First-principles data

| crystal | case | method | length of the shortest adsorbate-to-surface N-Cu bond [angstrom] |
|---|---|---|---|
| 1,3-diisopropyltriazene adsorbed on bare Cu(111) | molecular adsorption, coverage 0.67 nm⁻² | vdW-DF2 | 2.16 |